DFT results

We ran LAK on r²SCAN geometries on Cd-substituted 4H-SiC (P63mc, 2.78% of C atoms replaced, dopant density 1.3×10²¹ cm⁻³) (charge-neutral periodic doping, hexagonal site bonded to 4 silicon atoms, cell fixed to the undoped r2SCAN lattice, dopant site symmetry 3m, no spin-orbit interaction) (remark: not checked against measurements; another form is close in energy, and other methods may prefer it) and found that its calculated centroid of the second-lowest minority-spin impurity band in the band gap, measured from the valence band maximum is 2.17 eV, its calculated E_bottom of the second-lowest minority-spin in-gap impurity band measured from the VBM is 1.83 eV, its calculated top of the second-lowest minority-spin impurity band in the gap above the valence band edge is 2.83 eV, its band filling of the second-lowest minority-channel impurity band inside the gap is 80 %, its fraction on Cd of the second-lowest minority-spin impurity band in the band gap is 30 % and its proportion of the second-lowest in-gap impurity band localised on the neighbours of Cd (minority spin) is 31 %.